Formula  Symmetry  Functional  Density of states N(E) averaged over approximately E_F ± 0.2 eV [states/eV per atom]
Al3Cu  C2/m  DFT (PBE)  0.346